Calculations on GdCu8Cd3GaGe3Te4Se12 (Pm) with r²SCAN+rVV10 yield a density of 5.92 g/cm³, an energy above competing phases of 60 meV/atom and a cohesive energy of 3.53 eV/atom.

With r²SCAN+rVV10, we obtain for Mg7Sc14Ti2Te28Se4 (Cm) a density of 4.76 g/cm³, an energy above competing phases of 39 meV/atom and a cohesive energy of 4.23 eV/atom.

With OFR2, we obtain for OsIr3Pt4Si4 (P-43m) a density of 15.43 g/cm³ and a states at Fermi level of 0.41 per eV per atom.

With r²SCAN+rVV10, we obtain for K4FeSb3S8 (P-1) a density of 3.04 g/cm³, an energy above competing phases of 41 meV/atom and a cohesive energy of 3.47 eV/atom.